Task: estimate the DFT-r2SCAN result for the (11-1) facet of InGaF4 [P2_1/c].
Answer: surface formation energy 0.37 J m⁻²

Task: estimate the DFT-r2SCAN result for the (001) surface of ThRu2Si2 [I4/mmm].
Answer: surface formation energy 1.65 J m⁻²

Task: estimate the r2SCAN+rVV10 result for the (11-20) surface of ScAl3C3 [P63/mmc].
Answer: surface formation energy 2.69 J m⁻²

Q: What does DFT-r2SCAN give for the (331) facet of ScCoSb [F-43m]?
A: The surface formation energy is 1.32 J m⁻².